Calculated properties

When orthorhombic ordered W0.5Mo0.5N (#25) (+1.5% [100] uniaxial strain) is calculated with SevenNet-0 (machine-learned potential), the volume is 10.4 Å³ per atom.
We ran PET-MAD-S 1.6 (machine-learned potential) on orthorhombic ordered W1.5Mo1.5BP (#38) and found that its bulk modulus is 274 GPa.
We ran PET-MAD-S 1.6+D3(BJ) (machine-learned potential) on ZrTiO4 (Pc) (+1.5% uniaxial strain along [100]) and found that its energy relative to the unstrained cell is 1.936 meV/atom and its uniaxial stress, positive in tension is 3.817 GPa.
We ran DFT (r2SCAN) on YFeO3 (Pm-3m) (remark: doubtful) and found that its energy of formation is -2.47 eV per atom.